formula  symmetry  case  functional  remark  result
amorphous mixed oxide of indium, gallium and zinc in the atomic proportions 3:1:2  -  O atom (bonded to 3 In and 1 Ga; 3.69 Å from the defect) at interstitial H (charge -1; as a hydroxyl; nearest metals Ga at 2.6 Å, In at 2.7 Å, In at 2.7 Å, Zn at 2.8 Å and Zn at 2.8 Å)  HSE06 on r²SCAN geometries  such values missed their lab check; a learned potential made the glass; metals trap two of the electrons, and in HSE06 such forms are almost never as stable as charge +1; includes a lasting rearrangement of the glass  ¹⁷O quadrupolar coupling constant C_Q 2.56 MHz
Ca/Ge co-doped zinc-blende AlN (4.17% Ca and 4.17% Ge, as fractions of cation sites)  -  stress-free, one quasi-random Al44Ca2Ge2N48 cell  r²SCAN+rVV10  not checked against measurements  a lattice parameter 4.403 Å
β-phase Si3N4 (0001) surface with areal densities of 6.0 NH2/nm² and 6.0 NH/nm²  -  band of the symmetric N-H stretch of weakly hydrogen-bonded NH2 bonded to Si (2 modes per cell) at the reacting site after the step N-H* + Mo(NtBu)2(NMe2)2 → N-Mo(NtBu)2(NMe2)* + HNMe2, 1.5 nm² cell  rev-vdW-DF2  not checked against measurements; the product may have lower forms  surface-normal component of the infrared intensity per cell 20 km/mol
Zr atom occupying an Ti site in amorphous Ti35Al15N50  -  mean over sites  PBEsol on r²SCAN geometries  not checked against measurements; a learned potential made the glass  ΔE_sub, reference: bulk Zr, bulk Ti -0.03 eV
MoN  Pnma  Re migration by the vacancy mechanism, on Mo's site, paired with a vacancy of Mo, axes b < c < a  RPBE on r²SCAN geometries  not checked against measurements; the perfect host can distort, which makes this less sure; activation energies built on it missed their lab check  migration energy along [100] 2.73 eV; upper bound on the migration barrier for three-dimensional diffusion 2.99 eV; highest saddle-point energy for solute jumps, relative to the most stable solute–vacancy pair 2.16 eV
zinc-blende GaAs  No. 216  S incorporated on the As sublattice next to interstitial H (S_As–H_i), net spin 0 μB at charge +2 and 1 μB at charge +1, in a metastable form at charge +2  DD-r²SCAN + one-dimensional multiphonon theory with HSE06 coupling  one charge is never the lowest (negative U); the pair isn't bound at some charges; the carrier changes its orbital on the way; depends on where the coupling is taken; such values missed their lab check badly, and real capture can be far faster  direct NMP hole capture cross section, 300 K, charge state +1 4.7e-17 cm²
Ge-Ge bond cleavage in Ge(GeH3)(OH)2-GeH3 (a cluster model of germanium) by OH⁻ in aqueous solution  -  no further explicit waters, etchant at 1 mol/L, associative path  ωB97M-V/SMD//B3LYP-D4  this method missed its lab check; with so few waters the barrier may be far off; ωB97M-V's barriers for Ge and SiGe are far above those from measured etch rates  ΔG‡ at 25 °C (maximum rise in G from the reactants or any prior minimum) 49.6 kJ/mol; lg(k/s⁻¹) per bond from Eyring theory at 25 °C and c(etchant) = 1 mol/L 4.1; base-10 logarithm of the second-order rate constant per bond in L/(mol·s) from the Eyring equation at 25 °C and infinite dilution 8.1
gas-phase ligand exchange Mo((CH3)3CN)2Cl2 + Si2H6 → MoH((CH3)3CN)2Cl + SiH3SiH2Cl  -  -  ωB97X-D3(BJ)  -  d(Mo-Cl) for the reacting bond of reactant 1 2.29 Å; BO_Mayer(Mo–Cl) of the reacting bond in reactant 1 0.93; Mo Hirshfeld charge (first reactant) 0.70 e; length of the silicon–hydrogen bond that reacts in the second reactant 1.49 Å; Mayer bond order in reactant 2 of the Si–H bond involved in the reaction 0.95; Hirshfeld atomic charge of Si at the reaction center in reactant 2 0.2 e